Compound; Case; Functional; Remark; Result
gas-phase oxidative addition Rh(EtCp) + HF → RhH(EtCp)F; -; PBE0-D3(BJ)//ωB97X-D3(BJ); the same calculation in ωB97M-V missed its lab check on transition metals' reaction enthalpies; ΔrH(298 K) -117.4 kJ mol⁻¹
α-cristobalite SiO2(101) slab bearing 4.9 single silanols (≡Si-OH) per square nanometer of surface; "band of the O-H stretch of OH bonded to Hf (the highest in wavenumber of 3 such; one mode per cell) at the reacting site before the step Hf-O-H* + SiH(NMe2)3 → Hf-O-SiH(NMe2)2* + HNMe2 (earlier: HfCl4 binds at O-H and loses Cl as HCl, then H2O replaces the grafted group's Cl with OH, releasing HCl (three times)), 1.6 nm² cell"; rev-vdW-DF2; not checked against measurements; IR intensity per cell with the field normal to the surface 99 km/mol
breaking of the Sn-O bond by HF(aq) in tin silicate modeled as the cluster SnF3-OSi(OH)3; 3 further explicit waters, etchant at 1 mol/L, a path on which the metal first binds the new group; r2SCAN-D4/SMD//B3LYP-D4; "this method missed its lab check; the metal has fewer neighbors than in many solids, so may react far more easily than its film; the metal may hold too few waters; ωB97M-V's barriers on metals are below measured ones; forms with a further bridge, which can be much lower, were left out"; "free energy of activation ΔG_act (25 °C, max. rise from reactants or any prior minimum) 55.1 kJ mol⁻¹; log₁₀(k_TST/s⁻¹) per bond (25 °C, [etchant] = 1 M) 3.1"
amorphous In-Ga-Zn oxide (In:Ga:Zn = 5:1:3); "In atom (bonded to 5 O; 3.28 Å from the defect) at an O vacancy (charge 0; the missing O was bonded to 2 In, 1 Ga and 1 Zn; nearest metals In at 1.7 Å, In at 1.9 Å, Zn at 2.6 Å, Ga at 3.2 Å and Ga at 3.3 Å)"; r²SCAN; "such values missed their lab check, which had only other elements; a learned potential made the glass"; "QCC C_Q for In-115 204 MHz; asymmetry parameter of the nuclear quadrupole interaction 0.45"
bilayer of H-MoSTe (Te-Mo-S from the bottom) on H-MoSTe (S-Mo-Te from the bottom) in AbA BaB stacking; sites lettered from the bottom, anions in capitals; rev-vdW-DF2; "not checked against measurements; sensitive to the choice of valence shells"; d_int (distance between the layers' facing atomic planes) 3.490 angstrom
baddeleyite (ZrO2); pair made of substitutional chlorine on the oxygen site and substitutional hafnium on the zirconium site, charge 0, spin 1/2, on the O site with 3 Zr at a mean 2.09 Å, about C1 symmetry, nucleus: Hf with 6 O at 2.03 to 2.34 Å and 1 Cl at 2.42 Å, part of the defect, 4.63 Å from the atom with the most spin; HSE06; "hardly checked against measurements for such a metal; the isotropic part lacks core polarization"; "isotropic hyperfine coupling constant of ¹⁷⁷Hf 1.36 MHz; ¹⁷⁷Hf anisotropic hyperfine parameter b (A∥ = a + 2b) 0.13 MHz"
Si3H8* dissociation to SiH3SiHSiH3* and H* on the Ni/Si-terminated NiSi(111) surface at a preadsorbed Cl coverage of 6.9 nm⁻²; 1.16 nm² cell; harmonic transition-state theory on RPBE//rev-vdW-DF2; "the layer rearranges into a higher form than its reference, and a lower one may exist; no saddle was found on the path"; log10 of the reverse rate constant in s⁻¹ at 300 °C, per site at unit coverages 5.9
N on O's site near the interface of amorphous SiO2 on amorphous InGaZnO4; 2.5 Å into the amorphous InGaZnO4 from interface 1, at a site bonded to 1 Ga + 1 In + 1 Zn; HSE06; "one site in one model; this method missed its lab check"; Fermi contact coupling of 14N at the atom carrying the most spin, charge state +2 33.8 MHz